| crystal | space group | case | method | result |
|---|---|---|---|---|
| Al₃BP₄ | P4̄m2 | - | HSE | computed direct band gap 1.716 eV |
| TaNb3BC3 | Cm | - | GGA-PBEsol | computed band gap 0.00 eV |
| Si₅C₃Ge₂ | Imm2 | - | GGA-PBEsol | ΔH_f 0.10 eV atom⁻¹ |
| WAlSe3S | Amm2 | - | GGA-PBEsol | highest Γ-point phonon frequency of the simulation cell 396.0 cm^-1 |
| Ca₃SiS | Imma | - | r²SCAN | atomic volume 28.3 Å3/atom |
| HfAg₂Br₅Cl | Cm | - | rVV10 | atomic volume 28.8 Å3/atom |
| AuPd | Cm | - | GGA-PBEsol | D_calc 15.99 g/cm^3; mean nearest-neighbour distance 2.789 Å; unit-cell edge length a 19.13 Å; cell parameter along the b axis 2.807 Å; cell parameter along the c axis 4.844 Å; cell angle beta (conventional cell) 104.3 ° |
| Ga3AlAs2Sb2 | R3m | - | GGA-PBEsol | bulk modulus B_0 58 GPa |
| SbInSe₂Te | Cm | - | rVV10 | ΔH_f -0.30 eV atom⁻¹ |
| InMg₃Ni₂Rh₂ | Fmmm | biaxially strained by +3% in the (100) plane | GGA-PBEsol | atomic volume 14.9 Å3/atom |
| InGaAl2N4 | P-42m | +2.4% biaxial strain in the (110) plane, other dimensions held | r²SCAN | computed direct band gap 1.993 eV |
| Zn₃MgS₄ | P4̄m2 | lattice parameters set to CdZn₃S₄ values | r²SCAN | mean nearest-neighbour distance 2.375 Å; avg. NN distance at the Mg site (4 neighbors) 2.453 Å |